According to r2SCAN ΔSCF on r2SCAN+rVV10 geometries, a B atom (bonded to 3 H, and to O of the surface) of intact adsorbed BH3 on Si(100)-(2×1), with one OH and one H on each dimer, and every OH on the same side of the row (coverage 0.85 per nm²) (remark: not checked against measurements) has a boron 1s core-electron binding energy shift (ΔCEBE) from B bonded to 3 H in gaseous BH3 of -4.37 eV, a ΔBE_initial(B 1s) vs. B bonded to 3 H in BH3(g) of -1.43 eV and a final-state contribution to the B 1s core-level shift relative to B bonded to 3 H in gas-phase BH3 of -2.94 eV. At the r2SCAN ΔSCF level, the N(C)-B(Si) associate in 4H-silicon carbide (4H polytype, charge 0, on the Si site with 4 C at 1.89 to 1.90 Å and the C site with 4 Si at 1.88 to 1.90 Å, atom: B with 3 C at 1.66 Å, part of the defect) (remark: such values missed their lab check, which had only other elements) shows a B 1s core-level shift with respect to B_Si in the -1 charge state of 1.13 eV, an initial-state term of ΔE_B(B 1s) (reference: B on the Si site, defect charge -1) of 1.00 eV and a core-hole screening contribution to the B 1s binding-energy shift with respect to substitutional B_Si with charge -1 of 0.13 eV. According to PBEsol ΔSCF on r2SCAN geometries, the B(i) defect in alpha-quartz silicon dioxide (P3_221) (charge +1, atom: B with 3 O at 1.31 to 1.52 Å, part of the defect) (remark: such values missed their lab check, which had only other elements) has a B 1s core-level shift with respect to B_Si in the -1 charge state of 2.89 eV. At the HSE06 ΔSCF on r2SCAN geometries level, the C(N) defect in h-boron nitride (at the measured lattice, charge -1, atom: B with 1 C at 1.46 Å and 2 N at 1.47 Å, 1.5 Å from the defect) (remark: such values missed their lab check, which had only other elements) shows a B 1s core-level shift relative to the perfect crystal of -2.93 eV.